## α-Al$_2$O$_3$ (space group R-3c, rhombohedral), interstitial Ru atom (Ru$_\text{i}$), charge -1, spin 1/2, about C1 symmetry, nucleus: Al with 6 O at 1.80 to 1.99 Å, 4.55 Å from the atom with the most spin
r²SCAN on HSE06 geometries results
remark: this charge is never the stable one
e²qQ/h of ²⁷Al: -4.76 MHz
Voronoi spin population of the atom: 0.008 electrons

## wurtzite AlN (space group P6$_3$mc, hexagonal), substitutional Hg impurity at the Al site (Hg$_\text{Al}$), charge +1, spin 1, about Cs symmetry, nucleus: Al with 4 N at 1.88 to 1.90 Å, 1.9 Å from the atom with the most spin
DD-PBE0 on HSE06 geometries results
e²qQ/h of ²⁷Al: 4.43 MHz
Voronoi spin population of the atom: -0.001 electrons